Crystal  Space group  Case  Theory  Result  experiment
Hf3RhCo2  Cmmm  (100) surface, 4.5 Å film  r²SCAN  nearest-neighbor distance averaged over all atoms 2.540 Å; extent of the slab's atomic coordinates along the surface normal 2.394 Å; closest atom–atom distance 2.509 Å  -
tetragonal GdRbTe$_{4}$  P4/nbm  (100)-oriented surface, slab thickness = 6.8 Å  HSEsol  largest local spin magnetic moment μ$_{spin}$ 7.093 μ_B  -
tetragonal CdLi$_{2}$SiS$_{4}$  I$\bar{4}$  -  HSE  calculated max. energy gap near E$_{F}$ 4.353 eV; calculated energy gap between occupied and unoccupied states 4.353 eV  CdLi2SiS4 (orthorhombic, Pmn21): band gap 3.76 eV
tetragonal NiCo$_{3}$Mn$_{4}$  I4/mmm  (100)-oriented surface, slab thickness = 4.0 Å  r2SCAN+rVV10  WF 4.47 eV  -
cubic ZnPtHfMg  F$\bar{4}$3m  -  r2SCAN+SOC  density of states within about 0.4 eV of the Fermi energy 0.381 states/eV per atom  -
NbVC  C2/m  neutral Nb-on-V antisite, 36-atom cell  HSE  density of states within about 0.4 eV of the Fermi energy 0.320 states/eV per atom  -
trigonal Cu$_{6}$CaSb$_{4}$  P3  -  HSE  density of states within about 0.4 eV of the Fermi energy 0.305 states/eV per atom  -
tetragonal Al$_{5}$ZrSc$_{2}$  I4/mmm  (100)-oriented surface, slab thickness = 10.2 Å  r²SCAN  density of states within about 0.2 eV of the Fermi energy 0.482 states/eV per atom  -
orthorhombic SnCu$_{2}$SSe$_{2}$  Cmc2$_{1}$  (110)-oriented surface, slab thickness = 11.8 Å  r²SCAN  surface formation energy 0.38 J/m^2  -
K2Al2O3F2  C2/m  P substituting for O (4-fold site), 1 in 12  GGA-PBEsol  substitution energy 6.53 eV  -
triclinic Ti$_{2}$FeO$_{5}$  P$\bar{1}$  nitrogen on the oxygen site (next to 2 Fe and 2 Ti), 1 out of 20  HSE  calculated energy gap between occupied and unoccupied states 0.723 eV; net spin magnetisation per cell 1 μ_B; largest local spin magnetic moment μ$_{spin}$ 4.034 μ_B  -
tetragonal Sn$_{3}$Pd$_{4}$ScBa$_{2}$  P$\bar{4}$m2  neutral palladium on the tin site (5-fold site), calculated in a cell of 30 atoms  GGA-PBEsol  density of states within about 0.4 eV of the Fermi energy 0.666 states/eV per atom  -